Simulation summary

Crystal & Space group & Case & Theory & Remark & Result & observed \\
\hline
TaW (100) & P-1, triclinic & d_slab = 10.5 Å & DFT-PBEsol & - & work function 4.0 eV & - \\
AlGa2 & P4/mmm, tetragonal & - & DFT-PBEsol & - & density of states within about 0.4 eV of the Fermi level 0.400 states/eV per atom & - \\
OZr3 (10-10) & R-3c, rhombohedral & d_slab = 6.5 Å & DFT-r2SCAN & - & computed band gap 0.0 eV & - \\
Cd3HgSe4 (010) & Pmn21, orthorhombic & d_slab = 14.9 Å & vdW-DF2 & - & ionization energy 5.9 eV & - \\
In6PtSr2 (10-10) & P-3m1, trigonal & d_slab = 5.7 Å & HSEsol & doubtful & density of states within about 0.2 eV of the Fermi level 0.375 states/eV per atom & - \\
rutile tin dioxide & - & Ru substitutional on Sn (Ru_{Sn}), site fraction 1/8 & MS-B86bl & - & computed widest gap near the Fermi level 0.897 eV; computed gap between filled and empty levels 0.897 eV & SnO2 (P42/mnm): band gap 3.6 eV (n-type) \\
AgPdSc & I4mm, tetragonal & Co substitutional on Pd (Co_{Pd}), site fraction 1/9 & HSEsol & - & density of states within about 0.4 eV of the Fermi level 0.437 states/eV per atom; spin polarisation near the Fermi level -0.01 %; net spin moment of the cell 1.547 μB; largest spin moment on one atom 1.982 μB & - \\
TlGaS2 & I222 & - & DFT-r2SCAN & doubtful: the cell and its end members may not have kept one structure & energy of mixing from TlS and GaS in the I4/mcm structure 14.72 meV/atom & - \\